Crystal, Space group, Functional, Volume [Å³/atom]
Sr-Ca-La compound Sr2Ca6La, #187, r2SCAN meta-GGA, 45.8